At the dielectric-dependent PBE0 level, amorphous Ga0.6Zr0.4O1.7 on 4H-SiC (remark: a learned potential made the glass) shows a calculated insulator bandgap E$_{g}$ of 5.29 eV.
At the dielectric-dependent PBE0 level, a-AlYO$_{3}$/GaN (remark: a learned potential made the glass) shows a calculated insulator bandgap E$_{g}$ of 6.42 eV.
According to dielectric-dependent PBE0, a-Al$_{2}$O$_{3}$/GaN (remark: a learned potential made the glass) has a calculated insulator bandgap E$_{g}$ of 7.25 eV.
According to dielectric-dependent PBE0, a-BeCaO$_{2}$/GaN (remark: a learned potential made the glass) has a calculated insulator bandgap E$_{g}$ of 6.09 eV.
At the dielectric-dependent PBE0 level, a-Al$_{0.6}$La$_{0.4}$O$_{1.5}$/4H-SiC (remark: a learned potential made the glass) shows a calculated insulator bandgap E$_{g}$ of 6.32 eV.
According to dielectric-dependent PBE0, a-Y$_{0.6}$Si$_{0.4}$O$_{1.7}$/GaN (remark: a learned potential made the glass) has a calculated insulator bandgap E$_{g}$ of 6.91 eV.
According to dielectric-dependent PBE0, a-GeSiO$_{4}$/GaN (remark: a learned potential made the glass) has a calculated insulator bandgap E$_{g}$ of 8.22 eV.
According to dielectric-dependent PBE0, amorphous Si0.8Al0.2O1.38N0.35 on 4H-SiC (remark: a learned potential made the glass) has a calculated insulator bandgap E$_{g}$ of 7.48 eV.
At the dielectric-dependent PBE0 level, a-Al$_{0.7}$Y$_{0.3}$O$_{0.91}$N$_{0.39}$/4H-SiC (remark: a learned potential made the glass) shows a calculated insulator bandgap E$_{g}$ of 5.01 eV.
According to dielectric-dependent PBE0, a-Al$_{0.5}$Si$_{0.5}$N$_{1.17}$/GaN (remark: a learned potential made the glass) has a calculated insulator bandgap E$_{g}$ of 4.26 eV.
According to dielectric-dependent PBE0, a-Al$_{0.7}$Nb$_{0.3}$O$_{1.8}$/GaN (remark: a learned potential made the glass) has a calculated insulator bandgap E$_{g}$ of 5.99 eV.
At the dielectric-dependent PBE0 level, a-BTaO$_{4}$/GaN (remark: a learned potential made the glass) shows a calculated insulator bandgap E$_{g}$ of 6.52 eV.